[r2SCAN+rVV10] Sn4RhCd3Cu8Te8Se8 (Imm2, orthorhombic): volume per atom = 26.3 Å³/atom
[r2SCAN] W3Y2Si4 (Pnma, orthorhombic): volume per atom = 16.7 Å³/atom